Calculated properties

Ta(110) surface, no adsorbates or surface termination groups, reaction SiH3(NiPr2) → SiH3* + NiPr2* (dissociative adsorption), 1.23 nm² surface cell / rev-vdW-DF2//r2SCAN+rVV10 (remark: not checked against measurements) / pre-reaction adsorption energy, negative when bound -2.44 eV / energy of reaction from isolated reactants to product, at the best site identified -2.90 eV
α-cristobalite SiO2(101) with 4.9 single silanols per nm², reaction O-AlMe(OiPr)* + NH2 → O-Al(OiPr)(CH2)* + NH3 (hydrogen abstraction by a radical; following O-H* + AlMe2(OiPr) → O-AlMe(OiPr)* + CH4; the grafted Al is bonded to one O and one OH of the surface), 1.63 nm² cell / rev-vdW-DF2//r2SCAN+rVV10 (remark: not checked against measurements) / reactant E$_{ad}$ (negative for exothermic adsorption) -0.77 eV
Si(100)-2×1 slab with the dangling bond of every dimer atom saturated by one H, reaction Si-H* + AlMeCl2 → Si-AlCl2* + CH4 (ligand exchange on a hydrogen-ended surface), 1.18 nm² supercell / HSE06-D3(BJ)//r2SCAN+rVV10 with a ωB97M-V cluster correction (remark: not checked against measurements) / reactant E$_{ad}$ (negative for exothermic adsorption) -0.73 eV / reaction energy with reactants and products at infinite separation -0.60 eV / reaction energy from isolated reactants to adsorbed products (before desorption) -0.80 eV / ΔE$_{des}$ (gaseous product) 0.20 eV
fluorinated wurtzite ZnO(10-10), with 11.9 F per nm², etch step HBr(g) → Br (on 2 Zn) + H (on 1 O), with the surface's O-Zn formed, and F-Zn and O-Zn parted (HBr splitting its H-Br bond, starting over Zn and O), 1.34 nm² cell / HSE06-D3(BJ)//r2SCAN+rVV10 (remark: not checked against measurements; the surface is metastable, as it has a lower form) / initial-state adsorption energy E$_{ad}$ (negative for binding) -0.34 eV / product energy minus the sum of the isolated reactant energies -1.28 eV
H-terminated Si$_{0.5}$Ge$_{0.5}$(100)-(2×1) with one H per dimer atom, etch step Cl2(g) → Cl (on the site's neighbour Ge) + Cl (on the site's own Si), with the surface's Si-Ge parted (the first reaction of Cl2 near the Si-Si back bond of (*Ge)(*GeH)(*Si)SiH), at a site with one Si that starts bonded to H at 1.49, Si at 2.36, Ge at 2.40 and Ge at 2.45 Å, 1.22 nm² cell / HSE06-D3(BJ)//r2SCAN+rVV10 (remark: not checked against measurements; one random arrangement of the alloy) / initial-state adsorption energy E$_{ad}$ (negative for binding) -0.26 eV / product energy minus the sum of the isolated reactant energies -3.25 eV
β-ZrF4(100) with one added ZrF4 unit, ligand transfer F* + AlCl(CH3)2 → CH3* + AlFCl(CH3), which hands CH3 to the added Zr atom (originally bonded to 6 F), 1.54 nm² cell / HSE06-D3(BJ)//r2SCAN+rVV10 (remark: not checked against measurements) / binding energy of the reactant on the surface before reaction (negative if bound) -1.58 eV / ΔE$_{rxn}$ (separated reactants → separated products, lowest-energy surface configuration found) 0.37 eV
bare Ge(001)-2×1 surface, reaction SnH4(g) → SnH3* + H* (dissociative adsorption) at the two atoms of one dimer (bare Ge and bare Ge), 2.56 nm² surface cell / r2SCAN+rVV10 (remark: not checked against measurements) / pre-reaction adsorption energy, negative when bound -0.54 eV / reaction energy with the separated reactants as the zero of energy, to the product -1.91 eV
clean InP(110), reaction SiH3(NiPr2) → SiH3* + NiPr2* (dissociative adsorption), 1.47 nm² surface cell / rev-vdW-DF2//r2SCAN+rVV10 (remark: not checked against measurements) / pre-reaction adsorption energy, negative when bound -0.70 eV / reaction energy with the separated reactants as the zero of energy, to the product -0.26 eV / energy of reaction from isolated reactants to product, at the best site identified -0.35 eV